Relaxed structures from a DFT study of B on Ga's site at the Ga core of the perfect 60° dislocation in GaAs (F-43m)

They can include metastable forms and reference structures, such as a clean host or a free molecule. Learned potentials proposed many of the starting structures, and made any amorphous part.

The defect in the dipole's cell (As288BGa287, charge -1, net moment 1 μB), relaxed in r2SCAN:
576
Lattice="18.9511 -19.7375 -0.8986 22.6495 19.7375 0.508 0 0 16.0337" pbc="T T T"
As 24.892 -0.414 -0.18
Ga 27.152 0.492 -0.175
As 23.024 -3.699 0.019
Ga 18.336 -2.88 0.002
Ga 25.333 -2.857 0.031
Ga 23.184 -6.163 0.145
As 16.1 -3.756 0.088
As 20.648 -16.858 0.204
Ga 23.026 -16.024 0.203
As 23.191 -13.556 0.235
As 25.608 -10.269 0.233
Ga 20.927 -9.449 0.223
As 20.876 -6.988 0.165
As 27.96 -6.907 0.212
Ga 16.264 -6.199 0.224
As 30.334 -3.416 0.213
Ga 16.127 -16.034 0.263
As 16.274 -13.582 0.323
Ga 25.555 -12.76 0.252
Ga 18.577 -12.74 0.265
As 18.623 -10.285 0.266
Ga 27.954 -9.427 0.274
Ga 30.303 -5.968 0.279
Ga 14.062 -9.492 0.386
As 14.009 -7.067 0.39
Ga 11.645 -3.022 0.415
As 11.138 -0.647 0.385
As 11.78 -10.308 0.512
Ga 9.474 -6.374 0.619
Ga 32.858 -2.647 0.551
As 40.444 -0.437 0.641
As 7.163 -7.057 0.723
As 9.471 -3.991 0.743
Ga 35.888 0.457 0.713
As 36.471 2.868 0.829
Ga 5.169 -2.859 0.873
As 33.435 -0.17 0.93
Ga 1.207 0.443 1.034
Ga 32.109 3.896 1.026
Ga 34.434 7.019 0.963
As 5.707 -0.441 1.069
Ga 8.134 0.329 1.066
As 8.822 2.744 1.138
As 32.134 6.298 1.083
Ga 27.558 7.083 1.247
Ga 29.815 10.27 1.164
As 29.938 2.925 1.266
Ga 11.358 3.455 1.269
As 11.315 6.008 1.254
Ga 13.651 6.932 1.331
As 13.656 9.455 1.279
As 27.518 9.501 1.258
Ga 16.002 10.282 1.348
As 16.065 12.77 1.349
Ga 25.331 13.59 1.34
Ga 25.462 3.728 1.444
As 18.404 6.159 1.413
As 25.315 6.179 1.363
Ga 20.713 6.985 1.411
As 20.668 9.447 1.379
Ga 22.974 10.282 1.354
As 23.027 12.74 1.379
Ga 18.427 13.562 1.392
As 18.628 16.024 1.444
As 25.501 16.043 1.416
As 16.254 2.838 1.469
As 23.216 2.861 1.52
Ga 18.557 3.691 1.501
Ga 21.001 16.864 1.457
As 14.447 -0.542 1.551
Ga 16.677 0.388 1.674
Ga 23.622 0.419 1.747
As 21.364 -0.44 1.756
As 28.491 -0.294 1.881
As 19.518 -3.719 2.028
Ga 21.795 -2.881 1.991
As 26.611 -3.639 2.074
Ga 14.933 -2.93 2.074
Ga 28.95 -2.728 2.147
Ga 19.54 -16.022 2.218
Ga 22.04 -12.731 2.24
As 22.094 -10.265 2.229
Ga 24.424 -9.445 2.226
As 17.415 -7.023 2.228
As 24.392 -6.969 2.165
Ga 19.694 -6.175 2.16
Ga 26.719 -6.117 2.191
As 17.209 -16.881 2.252
As 19.711 -13.563 2.26
Ga 15.156 -12.762 2.342
As 29.119 -10.309 2.297
Ga 17.472 -9.472 2.275
As 31.476 -6.873 2.312
As 15.187 -10.319 2.373
Ga 12.869 -6.269 2.41
Ga 33.856 -6.111 2.445
As 12.75 -3.855 2.398
Ga 10.636 -9.528 2.536
As 34.033 -3.633 2.491
As 10.613 -7.129 2.596
Ga 36.469 -2.857 2.555
Ga 30.58 0.827 2.624
As 37.028 -0.435 2.651
Ga 39.386 0.419 2.655
B 32.728 0.775 2.735
Ga 6.075 -6.213 2.752
Ga 8.461 -3.097 2.79
As 6.158 -3.78 2.853
As 33.151 2.847 2.935
Ga 35.421 3.718 2.854
As 35.511 6.156 2.94
As 2.269 -0.413 3.041
As 9.048 -0.729 3.094
Ga 4.648 0.435 3.073
As 5.205 2.864 3.105
Ga 7.653 3.622 3.138
Ga 30.986 7.101 3.086
As 30.965 9.505 3.145
Ga 28.775 3.921 3.167
As 7.761 6.116 3.163
As 28.7 6.326 3.23
Ga 10.139 6.898 3.237
As 12.669 2.708 3.312
Ga 12.487 10.335 3.262
Ga 26.393 10.306 3.283
As 26.424 12.743 3.328
Ga 13.148 0.236 3.434
As 26.617 2.894 3.44
Ga 14.99 3.641 3.43
As 14.879 6.129 3.36
As 21.883 6.161 3.421
Ga 17.207 6.975 3.404
Ga 24.165 7.004 3.369
As 17.178 9.454 3.364
As 24.112 9.456 3.352
Ga 19.509 10.269 3.383
As 19.572 12.734 3.396
Ga 21.902 13.567 3.393
Ga 24.432 16.891 3.437
As 19.767 2.861 3.531
Ga 22.045 3.702 3.507
As 22.097 16.025 3.455
As 17.902 -0.444 3.726
Ga 20.164 0.412 3.723
Ga 27.061 0.452 3.73
As 24.819 -0.43 3.782
As 23.013 -3.708 4.026
Ga 18.336 -2.88 4.01
Ga 25.317 -2.863 4.03
As 16.1 -3.756 4.096
As 20.647 -16.86 4.215
Ga 23.026 -16.025 4.214
As 23.19 -13.557 4.244
As 25.609 -10.268 4.241
Ga 20.924 -9.452 4.23
As 20.871 -6.993 4.173
As 27.962 -6.905 4.218
Ga 16.265 -6.199 4.231
Ga 23.178 -6.169 4.152
As 30.348 -3.408 4.195
Ga 16.12 -16.035 4.266
As 16.273 -13.584 4.33
Ga 25.554 -12.76 4.261
Ga 18.575 -12.742 4.27
As 18.62 -10.287 4.274
Ga 27.955 -9.424 4.281
Ga 30.305 -5.959 4.285
Ga 14.063 -9.491 4.39
As 14.01 -7.067 4.396
Ga 11.645 -3.022 4.423
Ga 32.894 -2.634 4.431
As 11.138 -0.646 4.394
As 33.514 -0.183 4.44
As 11.781 -10.304 4.514
Ga 9.474 -6.374 4.628
Ga 35.925 0.441 4.627
As 7.162 -7.057 4.732
As 40.43 -0.435 4.667
As 9.471 -3.991 4.752
As 36.469 2.86 4.835
Ga 5.17 -2.859 4.883
Ga 32.126 3.892 4.965
As 32.135 6.299 5.038
Ga 34.432 7.025 4.959
As 5.708 -0.441 5.08
Ga 8.135 0.33 5.076
Ga 1.199 0.441 5.055
As 8.823 2.744 5.148
As 29.844 3.192 5.194
Ga 29.815 10.271 5.171
Ga 11.359 3.455 5.278
As 11.316 6.008 5.262
Ga 13.652 6.933 5.34
Ga 27.559 7.076 5.26
As 13.657 9.455 5.287
As 27.519 9.497 5.273
Ga 25.331 13.59 5.35
Ga 25.458 3.734 5.422
As 18.405 6.158 5.423
As 25.313 6.183 5.37
Ga 20.714 6.984 5.42
As 20.669 9.447 5.389
Ga 16.001 10.286 5.361
Ga 22.975 10.281 5.364
As 23.027 12.739 5.389
As 16.063 12.775 5.359
Ga 18.425 13.565 5.403
As 25.502 16.042 5.427
Ga 30.289 0.836 5.47
As 16.254 2.838 5.478
As 23.216 2.862 5.527
Ga 18.558 3.69 5.51
As 18.623 16.027 5.462
Ga 20.996 16.866 5.471
As 14.448 -0.543 5.56
Ga 16.677 0.388 5.683
As 21.37 -0.436 5.769
As 28.241 -0.347 5.803
Ga 23.632 0.421 5.753
As 19.519 -3.716 6.037
Ga 21.795 -2.879 6
As 26.603 -3.652 6.075
Ga 14.933 -2.931 6.082
Ga 28.941 -2.732 6.115
Ga 19.531 -16.025 6.226
Ga 22.036 -12.734 6.248
As 22.09 -10.269 6.237
Ga 24.421 -9.45 6.234
As 17.419 -7.016 6.236
As 24.387 -6.976 6.172
Ga 19.697 -6.171 6.169
Ga 26.712 -6.126 6.197
As 17.195 -16.885 6.258
As 19.706 -13.566 6.267
Ga 15.169 -12.74 6.348
As 29.12 -10.307 6.304
Ga 17.478 -9.464 6.283
As 31.476 -6.867 6.316
As 15.195 -10.303 6.38
Ga 12.869 -6.271 6.418
Ga 33.845 -6.067 6.438
As 12.751 -3.857 6.406
Ga 10.637 -9.532 6.542
As 33.995 -3.567 6.471
As 10.614 -7.132 6.603
Ga 36.439 -2.846 6.564
Ga 32.464 0.702 6.553
As 36.938 -0.419 6.658
Ga 39.328 0.421 6.668
Ga 6.075 -6.213 6.762
Ga 8.461 -3.097 6.799
Ga 35.429 3.767 6.849
As 6.159 -3.78 6.862
As 35.53 6.194 6.941
As 33.145 3.035 6.955
As 9.05 -0.729 7.103
As 2.27 -0.416 7.054
Ga 4.648 0.434 7.085
As 5.205 2.863 7.115
Ga 7.653 3.622 7.147
Ga 31 7.078 7.075
As 30.969 9.488 7.143
Ga 28.744 3.92 7.23
As 7.761 6.116 7.171
Ga 10.14 6.899 7.245
As 12.67 2.708 7.322
As 28.706 6.326 7.257
Ga 12.489 10.338 7.269
Ga 26.394 10.307 7.293
As 26.425 12.743 7.338
Ga 13.149 0.236 7.443
Ga 14.992 3.641 7.439
As 14.88 6.129 7.369
As 21.884 6.162 7.432
Ga 17.208 6.976 7.414
Ga 24.165 7.003 7.379
As 17.179 9.455 7.374
As 24.113 9.455 7.362
Ga 19.511 10.27 7.393
As 19.57 12.735 7.407
Ga 21.901 13.566 7.404
Ga 24.431 16.888 7.448
As 19.769 2.862 7.542
As 26.586 2.918 7.453
Ga 22.047 3.704 7.515
As 22.096 16.024 7.467
As 17.903 -0.443 7.736
Ga 20.164 0.413 7.732
Ga 27.057 0.508 7.747
As 24.829 -0.423 7.808
As 23.017 -3.704 8.034
Ga 18.337 -2.879 8.02
Ga 25.324 -2.86 8.035
As 16.101 -3.754 8.105
As 20.64 -16.86 8.222
Ga 23.021 -16.026 8.221
As 25.606 -10.272 8.249
Ga 20.925 -9.452 8.239
As 20.873 -6.991 8.181
As 27.957 -6.913 8.225
Ga 16.266 -6.195 8.24
Ga 23.18 -6.168 8.16
As 30.328 -3.421 8.198
Ga 16.107 -16.041 8.272
As 16.269 -13.586 8.337
As 23.187 -13.558 8.251
Ga 25.552 -12.763 8.269
Ga 18.573 -12.743 8.278
As 18.621 -10.287 8.282
Ga 27.952 -9.43 8.289
Ga 30.296 -5.97 8.288
Ga 14.066 -9.486 8.399
As 14.011 -7.062 8.405
Ga 11.646 -3.022 8.431
As 11.139 -0.647 8.403
As 11.784 -10.297 8.523
Ga 32.862 -2.702 8.49
Ga 9.476 -6.376 8.635
As 33.416 -0.273 8.618
As 7.166 -7.063 8.737
As 40.407 -0.432 8.667
Ga 35.848 0.445 8.665
As 9.473 -3.992 8.759
As 36.443 2.863 8.835
Ga 5.17 -2.863 8.894
Ga 32.137 3.948 8.996
Ga 34.44 7.032 8.968
As 5.707 -0.444 9.091
Ga 8.134 0.329 9.085
Ga 1.184 0.442 9.058
As 32.131 6.34 9.067
As 8.823 2.744 9.156
As 29.894 3.126 9.198
Ga 29.821 10.264 9.173
Ga 11.359 3.456 9.286
As 11.316 6.009 9.27
Ga 13.652 6.935 9.347
Ga 27.56 7.086 9.278
As 13.656 9.459 9.294
As 27.521 9.503 9.286
As 18.407 6.161 9.435
As 25.315 6.188 9.384
Ga 20.716 6.985 9.432
As 20.67 9.448 9.4
Ga 15.997 10.301 9.361
Ga 22.977 10.28 9.375
As 23.027 12.738 9.4
As 16.052 12.796 9.355
Ga 18.419 13.572 9.409
Ga 25.333 13.585 9.362
As 25.502 16.038 9.438
As 16.258 2.84 9.489
As 23.211 2.861 9.542
Ga 18.562 3.692 9.522
Ga 25.448 3.74 9.453
As 18.61 16.034 9.464
Ga 20.986 16.868 9.477
As 14.451 -0.54 9.57
Ga 16.682 0.389 9.694
As 21.366 -0.438 9.782
As 28.267 -0.356 9.811
Ga 23.625 0.421 9.768
As 19.521 -3.715 10.046
Ga 21.798 -2.879 10.01
As 26.605 -3.651 10.086
Ga 14.934 -2.928 10.092
Ga 28.953 -2.762 10.141
Ga 30.255 0.912 10.078
Ga 19.526 -16.024 10.232
As 22.091 -10.268 10.246
Ga 24.422 -9.449 10.243
As 17.42 -7.014 10.245
As 24.389 -6.974 10.181
Ga 19.698 -6.17 10.178
Ga 26.716 -6.129 10.206
As 17.188 -16.884 10.264
As 19.705 -13.565 10.275
Ga 22.036 -12.734 10.256
As 29.118 -10.31 10.313
Ga 17.481 -9.461 10.292
As 31.472 -6.872 10.324
Ga 15.176 -12.733 10.358
As 15.198 -10.298 10.389
Ga 12.871 -6.268 10.427
As 12.752 -3.854 10.415
Ga 33.848 -6.093 10.465
As 34.001 -3.608 10.508
Ga 10.64 -9.528 10.552
As 10.615 -7.129 10.613
Ga 36.437 -2.85 10.575
As 36.926 -0.417 10.67
Ga 39.319 0.422 10.676
Ga 6.079 -6.222 10.77
Ga 8.463 -3.101 10.807
Ga 32.557 0.725 10.768
As 6.162 -3.787 10.87
Ga 35.458 3.783 10.866
As 33.17 3.078 10.978
As 35.537 6.206 10.953
As 9.05 -0.732 11.11
As 2.258 -0.412 11.058
Ga 4.641 0.435 11.09
As 5.202 2.863 11.121
Ga 30.999 7.103 11.101
Ga 7.652 3.622 11.154
Ga 28.77 3.908 11.227
As 7.759 6.115 11.179
As 30.968 9.506 11.16
As 12.67 2.709 11.329
As 28.717 6.315 11.263
Ga 10.139 6.898 11.253
Ga 12.486 10.335 11.277
Ga 26.4 10.299 11.313
Ga 14.991 3.643 11.447
As 14.878 6.132 11.376
As 21.888 6.16 11.443
Ga 17.204 6.984 11.42
Ga 24.17 7.003 11.395
As 17.172 9.468 11.38
As 24.116 9.453 11.373
Ga 19.506 10.274 11.4
As 19.565 12.741 11.413
As 26.428 12.736 11.351
Ga 21.896 13.569 11.411
Ga 13.149 0.236 11.451
As 26.605 2.915 11.465
Ga 22.053 3.703 11.535
As 22.089 16.028 11.472
Ga 24.425 16.891 11.453
As 19.774 2.862 11.555
As 17.909 -0.441 11.749
As 24.832 -0.429 11.819
Ga 20.173 0.414 11.751
Ga 27.055 0.498 11.774
As 23.02 -3.704 12.045
Ga 18.339 -2.877 12.029
As 16.103 -3.753 12.113
Ga 25.329 -2.866 12.051
As 20.639 -16.86 12.228
Ga 23.021 -16.026 12.228
Ga 20.926 -9.451 12.248
As 20.875 -6.99 12.19
As 27.958 -6.912 12.236
Ga 16.268 -6.194 12.249
Ga 23.182 -6.167 12.17
As 30.337 -3.424 12.222
Ga 16.116 -16.038 12.286
As 16.273 -13.583 12.348
As 23.187 -13.558 12.26
Ga 25.552 -12.762 12.277
Ga 18.576 -12.741 12.288
As 18.622 -10.285 12.291
As 25.607 -10.271 12.258
Ga 27.953 -9.43 12.299
Ga 30.3 -5.976 12.301
Ga 14.068 -9.484 12.409
As 14.012 -7.061 12.414
Ga 11.646 -3.023 12.441
As 11.139 -0.648 12.41
As 11.785 -10.295 12.534
Ga 32.876 -2.715 12.521
Ga 9.476 -6.378 12.646
As 40.398 -0.429 12.678
Ga 35.892 0.445 12.707
As 7.165 -7.066 12.752
As 9.472 -3.994 12.769
As 33.482 -0.296 12.774
Ga 5.171 -2.862 12.897
As 36.456 2.867 12.854
Ga 32.139 3.957 13.019
Ga 34.442 7.035 12.982
As 5.709 -0.443 13.092
Ga 8.135 0.329 13.09
Ga 1.179 0.443 13.066
As 32.131 6.348 13.085
As 8.823 2.744 13.163
As 29.904 3.112 13.218
Ga 29.821 10.259 13.196
Ga 11.358 3.456 13.294
As 11.316 6.009 13.279
Ga 27.579 7.049 13.303
As 13.656 9.459 13.303
As 27.529 9.476 13.301
As 18.404 6.16 13.437
As 25.323 6.18 13.398
Ga 13.652 6.935 13.356
Ga 20.712 6.986 13.437
As 20.668 9.448 13.403
Ga 15.996 10.299 13.379
Ga 22.974 10.281 13.381
As 23.027 12.739 13.403
As 16.051 12.795 13.385
Ga 18.417 13.573 13.42
Ga 25.331 13.592 13.365
As 25.502 16.043 13.439
As 16.254 2.839 13.495
Ga 18.556 3.692 13.527
Ga 25.476 3.733 13.479
As 18.607 16.036 13.478
Ga 20.983 16.87 13.486
As 14.447 -0.543 13.576
As 23.232 2.86 13.557
Ga 16.676 0.388 13.7
As 21.391 -0.432 13.798
As 28.287 -0.353 13.836
Ga 23.66 0.423 13.8
Ga 21.802 -2.876 14.021
As 19.524 -3.712 14.054
As 26.611 -3.648 14.101
Ga 14.933 -2.931 14.1
Ga 30.282 0.905 14.131
Ga 19.533 -16.023 14.243
As 24.39 -6.972 14.19
Ga 19.7 -6.167 14.186
Ga 26.718 -6.126 14.217
Ga 28.96 -2.759 14.165
As 17.197 -16.884 14.277
As 19.707 -13.564 14.286
Ga 22.037 -12.733 14.265
As 22.092 -10.266 14.255
As 29.119 -10.308 14.323
Ga 17.482 -9.459 14.301
Ga 24.423 -9.448 14.252
As 17.422 -7.012 14.254
As 31.475 -6.869 14.339
Ga 15.179 -12.731 14.367
As 15.199 -10.296 14.399
Ga 12.869 -6.271 14.437
As 12.751 -3.857 14.424
Ga 33.845 -6.076 14.494
Ga 10.638 -9.534 14.565
As 10.614 -7.133 14.623
As 33.992 -3.575 14.563
Ga 36.438 -2.847 14.593
As 36.936 -0.419 14.715
Ga 39.329 0.422 14.701
Ga 6.075 -6.214 14.777
Ga 8.461 -3.098 14.815
As 6.159 -3.78 14.877
Ga 32.567 0.753 14.875
Ga 35.464 3.788 14.884
As 33.174 3.101 15
As 35.54 6.21 14.966
As 9.049 -0.729 15.118
As 2.271 -0.414 15.057
Ga 4.65 0.435 15.093
As 5.205 2.864 15.128
Ga 31.005 7.078 15.134
Ga 7.653 3.622 15.161
As 7.76 6.116 15.187
As 30.97 9.487 15.179
As 12.668 2.708 15.338
Ga 28.827 3.842 15.315
As 28.733 6.267 15.293
Ga 10.14 6.899 15.262
Ga 12.488 10.336 15.288
Ga 26.392 10.309 15.306
As 14.878 6.129 15.384
As 21.882 6.161 15.446
Ga 17.206 6.975 15.427
Ga 24.164 7.002 15.4
As 17.177 9.454 15.386
As 24.112 9.455 15.377
Ga 19.509 10.27 15.407
As 19.57 12.735 15.417
As 26.424 12.745 15.351
Ga 21.901 13.567 15.416
Ga 13.147 0.236 15.459
As 26.632 2.898 15.492
Ga 14.989 3.641 15.455
Ga 22.047 3.703 15.536
As 22.097 16.025 15.474
Ga 24.432 16.891 15.459
As 19.769 2.862 15.556
Ga 20.161 0.413 15.748
As 17.9 -0.445 15.75
